Calculated properties

Q: What does ωB97M-V//r2SCAN+rVV10 give for the reaction Mg(OiPr)* + Cl* → Mg vacancy + MgCl(OiPr)(g) at a top Mg atom (originally bonded to 5 Cl) on (10-14) MgCl2 (periodic surface cell, 1.56 nm² in area) (remark: not checked against measurements)?
A: The desorption energy of the volatile etch product is 3.95 eV.

Q: What does r2SCAN+rVV10 on rescaled rev-vdW-DF2 geometries give for H_Cu in Cu(111) (site depth 4.1 Å) (H sits at the side of the vacancy, whose formation is included) (remark: the same calculation in rev-vdW-DF2 missed its lab check on pure metals)?
A: The substitution energy (H taken from gaseous ½ H2, Cu returned to solid Cu) is 1.33 eV.

Task: estimate the RPBE-D3//r2SCAN+rVV10 result for SiHCl3/fluorinated m-ZrO2(-111) (18.0 F nm⁻²) (molecular adsorbate, areal density 0.75 nm⁻²) (remark: not checked against measurements; the surface is metastable, as it has a lower form).
Answer: E_ad (negative values indicate attraction to the surface) -0.32 eV

Q: What does rev-vdW-DF2 give for the reaction CHNH* → CH* + NH* on Mo(111) (remark: not checked against measurements)?
A: The reaction energy at infinite separation of the adsorbed species is -0.89 eV.

Q: What does HSE06 give for an antimony-for-silicon substitution in Si2N2O (Cmc2_1) (most stable geometry for each charge state) (remark: the supercell may bias an open shell's anisotropy; not checked against measurements)?
A: The (0/-1) charge transition level above the VBM at -1.5% hydrostatic volume change is 3.334 eV, the (0/-1) charge transition level above the VBM at +1.5% hydrostatic volume change is 3.219 eV, the CTL (0/-1) referenced to the valence band edge, -2% in-plane biaxial strain on (001) is 3.494 eV, the CTL (0/-1) referenced to the valence band edge, +2% in-plane biaxial strain on (001) is 3.155 eV, the (0/-1) charge transition level above the VBM at -1% strain under uniaxial stress along [100] is 3.324 eV and the (0/-1) charge transition level above the VBM at +1% strain under uniaxial stress along [100] is 3.212 eV.

Q: What does rev-vdW-DF2 give for Ir(211) with adsorbed CH2CH2CH2C (remark: this method missed its lab check)?
A: The energy of formation from CH4(g) and H2(g) is 1.90 eV.

Q: What does PBEsol give for the band of the Si-C stretch of CH2 bonded to C and Si (mixed with the skeletal bend at Si bonded to C, two Cl and O; symmetric Si-O stretch of O bonded to two Si; one mode per cell) at the reacting site after the step O-H* + Si(nPr)Cl3 → O-Si(nPr)Cl2* + HCl on hydroxylated α-cristobalite SiO2(101) (single silanols, 4.9 OH/nm²) (computational cell 1.6 nm² in area) (remark: not checked against measurements; the product may have lower forms; rough, from few k-points)?
A: The in-plane infrared intensity I_x + I_y per cell is 64 km/mol.

Task: estimate the ωB97X-D3(BJ) result for gaseous NbH5⁺ (doublet, rearranged, cation of: niobium pentahydride).
Answer: zero-point energy correction 0.991 eV, lowest normal-mode frequency (harmonic) 311 cm-1 and highest harmonic vibrational frequency 2748 cm-1

Task: estimate the harmonic transition-state theory on RPBE//rev-vdW-DF2 result for the reaction MoO2Br2* + Si* → MoO2Br* + SiBr* on Si-terminated tetragonal MoSi2(112).
Answer: lg(k_f/s⁻¹) at 200 °C, site-normalised, unit coverages 1.3, lg(k_f/s⁻¹) at 300 °C, site-normalised, unit coverages 3.2 and lg(k_f/s⁻¹) at 400 °C, site-normalised, unit coverages 4.5

Q: What does r2SCAN-D4//ωB97X-D3(BJ) give for the gas-phase dissociative electron attachment e⁻ + AlCl2(NHtBu) → AlCl(NHtBu) + Cl⁻ (remark: not checked against measurements)?
A: The 0 K thermochemical limit for the reaction is 1.39 eV.

Q: What does ωB97X-D3(BJ) give for the transition state of the gas-phase ligand exchange MoHCp(CO)3 + AlH3 → MoH2(CO)3 + AlH2Cp (singlet path, step 1 of 2)?
A: The Al-C internuclear distance for the bond formed in going from reactants to products is 2.36 Å and the Al–C Mayer BO (bond made in the reaction) is 0.41.

Task: estimate the ωB97M-V//ωB97X-D3(BJ) result for gaseous MnF4 (name: manganese tetrafluoride).
Answer: Mn 3d weight in the excess-electron MO of the relaxed anion 53 %, F 2p weight in the excess-electron MO of the relaxed anion 45 % and root-mean-square (RMS) radius of the orbital occupied by the extra electron in the geometry-optimized anion 1.4 Å

Task: estimate the RPBE ΔSCF on r2SCAN+rVV10 geometries result for a C atom (bonded to 3 H and Si; one of 2 alike) of intact adsorbed SiMe2Cl2 on Ru(0001) surface with a 1/4 ML p(2×2) oxygen adlayer in hcp hollow sites (coverage = 0.99/nm2) (remark: not checked against measurements; at best metastable, as a reacted form is lower).
Answer: core-level C 1s binding-energy shift (relative to C bonded to 3 H and Si in gaseous SiMe2Cl2, after adding the adsorbate-free surface's work function) -0.97 eV

Q: What does HSE06 (partly with r2SCAN force constants) + T-matrix give for interstitial B in zinc-blende GaAs (F-43m) (charge +1) (remark: not checked against measurements; the defect's scattering is probably a little low; a weak resonance can come from the cell's size; from a small supercell, whose images affect the defect strongly)?
A: The frequency of resonant phonon scattering is 3.8 THz.

Task: estimate the r2SCAN + spin-orbit coupling + Boltzmann transport result for fluorite-type AuGa2 (remark: the same calculation in r2SCAN missed its lab check).
Answer: resistivity due to electron-phonon scattering at 295 K 11.1 μΩ-cm, resistivity due to electron-phonon scattering at 373 K 14.1 μΩ-cm and resistivity due to electron-phonon scattering at 673 K 25.5 μΩ-cm

Task: estimate the HSE06 result for a zirconium-for-aluminum substitution in corundum (Al2O3) (charge 0, spin 1/2, about C1 symmetry, nucleus: O with 3 Al at 1.83 to 1.99 Å and 1 Zr at 2.19 Å, 2.19 Å from the atom with the most spin).
Answer: ¹⁷O hyperfine coupling (A_xx + A_yy + A_zz)/3 -6.37 MHz, uniaxial hyperfine constant b of the oxygen-17 nucleus (A∥ = a + 2b) -3.29 MHz, ¹⁷O nuclear quadrupole coupling e²Qq/h 2.73 MHz, asymmetry parameter η 0.85, integrated spin magnetization in the atom's Voronoi volume 0.038 electrons and atomic s spin population ρ_s (PAW sphere) 0.001 electrons